Simulation summary

Compound; Symmetry; System; Theory; Remark; Result
vanadium nitride (VN); P-6m2; substitutional Ir on the N site; PBEsol on r²SCAN geometries; "not checked against measurements; may not be converged with the cell's size"; solution energy of Ir relative to bulk Ir and N2 10.32 eV
the gas-phase abstraction RhH(CO)4 + Br → Rh(CO)4 + HBr; -; -; transition-state theory with Eckart tunneling on PW6B95-D3(BJ)//ωB97X-D3(BJ); "not checked against measurements; in ωB97M-V at 300 °C it's limited by collisions, so only an upper bound; overstated, as the saddle lies below the reactants"; "log₁₀[k_∞(100 °C)/(cm³ molec⁻¹ s⁻¹)] -9.5; log₁₀[k_∞(200 °C)/(cm³ molec⁻¹ s⁻¹)] -9.5; log₁₀[k_∞(300 °C)/(cm³ molec⁻¹ s⁻¹)] -9.5; log₁₀[k_∞(400 °C)/(cm³ molec⁻¹ s⁻¹)] -9.4"
β-gallium(III) oxide; -; Ca–Li defect pair (Ca_Ga–Li_Ga), charge-state-specific ground-state geometry; HSE06; not checked against measurements; "lowest eigenvalue of the elastic dipole tensor in charge state -1, with the Fermi level at the VBM (positive for lattice expansion) 2.6 eV; intermediate principal value of the force dipole tensor (elastic dipole, positive for dilation of the crystal) in the -1 charge state, E_F at the valence band top 17.2 eV; largest principal value of the elastic dipole tensor in charge state -1 with the Fermi level at the VBM (positive for lattice expansion) 18.7 eV"
Si(NH2)(OH)2-NHSiH3 + NH4⁺/HF2⁻ reaction in water (Si–N cleavage, silicon nitride cluster model); -; reactants plus 3 explicit H2O, preformed etchant complex conc. 1 M, associative mechanism; ωB97M-V/C-PCM//B3LYP-D4; this method missed its lab check; "Gibbs free energy of the reactant complex relative to the separated reactants at 25 °C 4.9 kJ mol⁻¹; activation free energy from the separated reactants to the first transition state (Si–F bond formation) at 25 °C 33.2 kJ mol⁻¹; Gibbs energy change from the separated reactants to the first intermediate (adduct) at 25 °C -29.6 kJ mol⁻¹; Gibbs free energy of the second transition state (H transfer) relative to the separated reactants at 25 °C 28.6 kJ mol⁻¹; G_rel of intermediate 2 (adduct, 25 °C, reference: reactants at infinite separation) 0.1 kJ mol⁻¹; free energy of the H-transfer transition state TS3 relative to the isolated reactants at 25 °C 18.6 kJ mol⁻¹"
solid GaF3; R-3c; etch reaction GaF3(s) + CH3CN(g) → GaF3(CH3CN)(g); r²SCAN+rVV10; -; overall reaction energy, normalised to the number of atoms removed 1.66 eV
β-Si3N4(10-10) surface without terminating groups; -; etch step CH2F2(g) → CH2F (on 1 N) + F (on 1 Si), with the surface's N-Si parted (CH2F2 breaking its C-F bond), in-plane cell area of 1.32 nm²; HSE06-D3(BJ)//r²SCAN+rVV10; not checked against measurements; reaction energy ΔE_r (product relative to isolated reactants) -4.83 eV
the reaction Si2Cl6* → SiCl2SiCl3* + Cl* on Si-terminated NbSi2(10-12) precovered with 5.2 Br per nm²; -; 1.53 nm² cell; harmonic transition-state theory on rev-vdW-DF2; "this method missed its lab check on clean surfaces' barriers; the surface itself rearranges; DFT didn't follow the whole path; may be too fast, as any rise to the separated fragments isn't counted"; "lg(k_fwd/s⁻¹) at 200 °C 2.1; lg(k_fwd/s⁻¹) at 300 °C 3.8; lg(k_fwd/s⁻¹) at 400 °C 5.0"
the reaction CH3OH* → CH3O* + H* on Ir(211) precovered with 1.6 (EtCp) per nm²; -; 1.82 nm² cell; optB88-vdW//rev-vdW-DF2; "the same calculation in rev-vdW-DF2 missed its lab check on clean surfaces' barriers; any barrier to entering the layer is left out"; E_TS relative to the gas-phase reactant -0.40 eV
gaseous GeMe2F; -; name: fluorodimethylgermanium; G0W0@ωB97X-D3(BJ)//ωB97X-D3(BJ); not checked against measurements; "vertical ionization energy from occupied level 1 (counted from the HOMO, degenerate levels as one) 8.4 eV; vertical ionization energy from occupied level 2 (counted from the HOMO, degenerate levels as one) 10.9 eV; vertical ionization energy from occupied level 3 (counted from the HOMO, degenerate levels as one) 11.3 eV; vertical ionization energy from occupied level 4 (counted from the HOMO, degenerate levels as one) 13.3 eV; vertical ionization energy from occupied level 5 (counted from the HOMO, degenerate levels as one) 13.8 eV; vertical ionization energy from occupied level 6 (counted from the HOMO, degenerate levels as one) 13.9 eV"
zinc-blende GaAs; F-43m; S on As's site next to a vacancy of As, in the lowest form on its migration path; r2SCAN; "a rival form or path lies close; this method missed its lab check"; "trace of the relaxation volume tensor for q = -2, E_F at the VBM -10.9 Å3; Ω_rel for q = -2 with E_F at the conduction-band minimum -46.4 Å3"
Zr on W's site in amorphous Ru46W28N26; -; mean over sites; PBEsol on r²SCAN geometries; "not checked against measurements; a learned potential made the glass; only 2 sites gave a value; sites were chosen for an easy hop of the host's atom"; "E_bind to an adjacent W vacancy (> 0 for attraction) -0.17 eV; E_m into a neighbouring V_W 0.67 eV; relative activation energy for vacancy hopping vs W (barrier difference less binding) -0.45 eV"
baddeleyite (zirconium dioxide); -; substitutional Ni on the Zr site, total magnetic moment 1 μB for q = -1 and 2 μB for q = -2; DD-r²SCAN; -; "(−/2−) level relative to the valence band maximum 1.57 eV; (−/2−) level's depth below the conduction band minimum 4.44 eV"
a-In–Ga–Zn–O with cation ratio In:Ga:Zn = 4:1:1; -; "O atom (bonded to 3 In and 1 Zn; 2.88 Å from the defect) at an O vacancy holding one H (charge -1; as H on metal; the missing O was bonded to 3 In; nearest metals In at 2.0 Å, In at 2.1 Å, In at 2.3 Å, In at 3.1 Å and In at 3.3 Å)"; HSE06 on r²SCAN geometries; "such values missed their lab check; a learned potential made the glass; metals trap two of the electrons, and in HSE06 such forms are almost never as stable as charge +1; includes a lasting rearrangement of the glass"; ¹⁷O QCC (C_Q) -2.26 MHz
amorphous indium-zinc oxide (5:1 In:Zn); -; "O atom (bonded to 3 In and 1 Zn; 3.46 Å from the defect) at interstitial H (charge -1; as a hydroxyl; nearest metals In at 2.6 Å, In at 2.8 Å, In at 2.8 Å, In at 2.8 Å and In at 2.8 Å)"; LAK on r²SCAN geometries; "such values missed their lab check; a learned potential made the glass; it may ionize in a larger cell; metals trap two of the electrons, and in HSE06 such forms are almost never as stable as charge +1; includes a lasting rearrangement of the glass"; ¹⁷O QCC (C_Q) 3.30 MHz
a-In–Ga–Zn–O with cation ratio In:Ga:Zn = 2:1:3; -; "Ga atom (neighbours O at 1.82, 1.83, 1.87 and 1.88 Å; nearest metal Zn at 3.15 Å), pristine, quenched model 7"; LAK ΔSCF on r²SCAN geometries; "not checked against measurements; a learned potential made the glass"; XPS chemical shift ΔE_b of the Ga 2p level relative to its mean in the defect-free film -0.08 eV
alpha-quartz SiO2; P3221; Hf on Si's site next to N on O's site, charge +2, spin 1/2, about C1 symmetry, nucleus: O with 2 Si at 1.58 to 1.61 Å, 3.46 Å from the atom with the most spin; PBEsol on HSE06 geometries; -; "Fermi contact hyperfine coupling a_iso of ¹⁷O -1.27 MHz; axial component of the ¹⁷O hyperfine tensor, (A∥ − A_iso)/2 -3.81 MHz; nuclear quadrupole coupling constant of ¹⁷O -4.86 MHz; spin-up minus spin-down electron count in the atom's Voronoi cell 0.021 electrons"
ZrN(100) surface carrying 19.1 adsorbed sulfur atoms per nm², with no adsorbates beforehand; -; cell area 0.84 nm²; r²SCAN+rVV10; "a rebuilt layer, which a real surface needn't reach; from a provisional projection; the slab may be too thin"; "average per-bond S–Zr ICOHP of introduced sulfur (coordinated by 4 Zr, at least one exceeding its height by more than 0.6 Å) -2.80 eV; average S-Zr bond order (ICOBI) for added S bonded to 4 Zr (at least one of them more than 0.6 Å above the S) 0.50"
gas-phase dissociation BMe3(NHMe2) → BMe2(NHMe2) + CH3; -; -; CCSD(T)//ωB97X-D3(BJ); not checked against measurements; BDE at 0 K 4.09 eV
a-HfO2 on a-In3GaZn2O8; -; "W on In's site with added H (charge +4; 4.5 Å into the amorphous In3GaZn2O8 from the interface; nearest its centre are O at 1.3 Å, W at 1.5 Å and H at 1.5 Å) in a stack"; PBEsol on HSE06 geometries; "atoms' shifts narrowly missed their lab check; one small model of the interface; includes a wider rearrangement of the stack"; "defect-induced initial-state Zn 2p core-level shift for one atom 3.8 Å from the defect center 0.75 eV; defect-induced initial-state In 3d core-level shift for one atom 4.0 Å from the defect center 0.50 eV; defect-induced initial-state O 1s core-level shift for one atom 4.3 Å from the defect center 0.63 eV; defect-induced initial-state Ga 2p core-level shift for one atom 4.5 Å from the defect center 0.47 eV; defect-induced initial-state O 1s core-level shift for one atom 4.5 Å from the defect center 0.61 eV"
β-ZrF4 (100) surface; -; ligand transfer F* + Al(CH3)2(OCH3) → OCH3* + AlF(CH3)2, which hands OCH3 to a top Zr atom (originally bonded to 6 F), cell area 1.54 nm²; RPBE//r²SCAN+rVV10; not checked against measurements; "energy of the lowest-energy bound state located relative to the separated reactants -1.19 eV; energy of the separated products relative to the most strongly bound state found 0.68 eV"
reaction HCl* → Cl* + H* on Ni-terminated δ-Ni2Si(100) (axes b < a < c) precovered with 5.7 Cl per nm²; -; A = 1.05 nm²; r²SCAN+rVV10//rev-vdW-DF2; the same calculation in rev-vdW-DF2 missed its lab check on clean surfaces' barriers; reverse activation energy relative to the separately adsorbed products 0.94 eV
reaction Ni(CH2CHCH2)(Cp)* → Ni(cyclo[CCHCHCHCH])(CH2CHCH2)* + H* on Al-terminated NiAl(100); -; -; harmonic transition-state theory on rev-vdW-DF2; this method missed its lab check on barriers; "lg(k_fwd/s⁻¹) at 200 °C 1.2; lg(k_fwd/s⁻¹) at 300 °C 3.3; lg(k_fwd/s⁻¹) at 400 °C 4.8; log10 of the reactive uptake coefficient per gas-surface collision at T = 300 °C 0.0"
α-AlF3(01-12) at the pentacoordinated surface site; -; ligand transfer F* + SiCl(CH3)3 → Cl* + SiF(CH3)3, which hands Cl to a top Al atom (originally bonded to 5 F), cell area 1.92 nm²; r²SCAN+rVV10; "not checked against measurements; the ligand ends on another atom"; "E_rxn, isolated reactants to isolated products -0.05 eV; desorption energy of the volatile product 1.16 eV"
gaseous P(OEt)3; -; name: triethoxyphosphine; binary-encounter-Bethe (BEB) theory on G0W0 levels//ωB97X-D3(BJ); not checked against measurements; incident electron energy at maximum ionization cross section 78 eV